Calculated properties

Compound, Symmetry, System, Functional, Remark, Result
beta-HgS, No. 216, "Te-on-Hg substitution (TeHg), on 1 of 16 sublattice sites", HISS, -, computed E_LUMO − E_HOMO 0.840 eV
BaAgSn, No. 129, "(100) surface, film thickness 12.2 Å", PBEsol+SOC, -, computed bandgap 0.0 eV
ZrSnS₂Te₂, No. 6, "freestanding sheet, 3L", rVV10, -, density of states N(E) averaged over approximately E_F ± 0.2 eV 0.296 states/eV per atom
SrPd₂Bi, No. 166, "neutral native Pd interstitial (Pdᵢ), pure-element reservoirs, 32-atom supercell", DFT-HSE06, doubtful: it includes the strain energy of another functional's geometry, energy of formation -0.2 eV
ScHfPt4Si2, Amm2, "neutral Hf vacancy, 32-atom cell", r2SCAN+SOC, -, density of states N(E) averaged over approximately E_F ± 0.4 eV 0.318 states/eV per atom
Ca₂Ni₄InSb₃, No. 115, -, r2SCAN+rVV10, -, density of states N(E) averaged over approximately E_F ± 0.4 eV 0.524 states/eV per atom
HfTeSe₄, No. 12, "freestanding sheet, 1 monolayer", r2SCAN+D3(BJ), -, E_vac − E_CBM 4.6 eV
Sn₃Ge₅Se₃Te₅, No. 6, "Sb-on-Sn substitution (SbSn) (site 3 of 3), on 1 of 6 sublattice sites", DFT-HSE06, -, computed E_LUMO − E_HOMO 0.000 eV
Sr₂Pt₂InSn₃, No. 8, "(010) surface, film thickness 4.4 Å", DFT-PBEsol, -, computed bandgap 0.0 eV
CaScCu₂Ga₂, No. 164, "(112̄0) surface, film thickness 6.4 Å", r2SCAN+D3(BJ)-ATM, -, density of states N(E) averaged over approximately E_F ± 0.2 eV 0.707 states/eV per atom
PdCuAu₆, No. 139, -, MS1, -, density of states N(E) averaged over approximately E_F ± 0.4 eV 0.355 states/eV per atom
SrCa₂PbTe₄, No. 10, -, DFT (LDA), -, computed widest gap in the density of states around E_F 1.913 eV; computed E_LUMO − E_HOMO 1.913 eV
ordered NiGa₀.₈Al₀.₂, No. 123, "(110) surface, film thickness 6.1 Å", SevenNet-0 (machine-learned potential), -, surface energy per unit area 1.0 J/m²
AgCu₈Se₆, No. 148, "neutral Cu vacancy (VCu) (7-fold site), pure-element reservoirs, 30-atom supercell", r2SCAN+SOC, doubtful: it includes the strain energy of another functional's geometry, energy of formation 0.1 eV
YScTa₂Ir₄SbP₃, No. 6, -, DFT-PBEsol, -, volume per atom 18 Å3/atom
ZrNbNO₃, No. 4, -, HISS, doubtful, average electron effective mass 2.56 mₑ